FeZr2S4 (Cm, no. 8) by r²SCAN → elastic tensor component C44 37.6 GPa, elastic tensor component C55 36.9 GPa, elastic tensor component C66 36.4 GPa, elastic tensor component C15 8.2 GPa, elastic tensor component C25 -9.2 GPa, elastic tensor component C35 -18.9 GPa
Cu2Au2Sb (P4/mbm, no. 127) by r²SCAN → C_abs/V of a small sphere in water (400–700 nm) 14 μm²/μm³, C_abs/V of a small sphere in water (700–1350 nm) 2.9 μm²/μm³
BaNiAuGa2 (P4/nmm, no. 129) by r²SCAN → ρλ along the worst axis 33.1 ×10⁻¹⁶ Ω m²
NdNi4Cd (F-43m, no. 216) by r²SCAN → Fermi-level density of states 0.46 per eV per atom